Calculated properties

When P in place of one Rh atom 1.2 Å below the Rh(110) surface (P relaxes off the site) is calculated with rev-vdW-DF2, the height of P relative to the top atomic plane of the clean surface is 0.33 Å, the P displacement from the ideal lattice site is 1.53 Å, the distance from the phosphorus atom to its nearest rhodium neighbor is 2.27 Å, the Bader charge on P is 0.17 e and the largest shift in a host atom's position is 0.10 Å. When P in place of one Si atom in the top plane of the Si-terminated tetragonal WSi2(112) surface is calculated with rev-vdW-DF2, the height of P relative to the top atomic plane of the clean surface is 0.14 Å, the P displacement from the ideal lattice site is 0.43 Å, the distance from the phosphorus atom to its nearest silicon neighbor is 2.36 Å, the distance from the phosphorus atom to its nearest tungsten neighbor is 2.61 Å, the Bader charge on P is -0.58 e and the largest shift in a host atom's position is 0.27 Å. When P in place of one Al atom in the top plane of the Al-terminated NiAl(100) surface is calculated with rev-vdW-DF2 (remark: metastable, as the impurity lies lower away from the site), the height of P relative to the top atomic plane of the clean surface is -0.10 Å, the P displacement from the ideal lattice site is 0.10 Å, the distance from the phosphorus atom to its nearest nickel neighbor is 2.34 Å, the distance from the phosphorus atom to its nearest aluminum neighbor is 2.74 Å, the Bader charge on P is -0.62 e and the largest shift in a host atom's position is 0.06 Å. When P in place of one N atom in the top plane of the N-terminated ε-TaN(10-11) surface is calculated with rev-vdW-DF2, the height of P relative to the top atomic plane of the clean surface is 0.75 Å, the P displacement from the ideal lattice site is 0.75 Å, the distance from the phosphorus atom to its nearest tantalum neighbor is 2.42 Å, the Bader charge on P is -1.05 e and the largest shift in a host atom's position is 0.09 Å.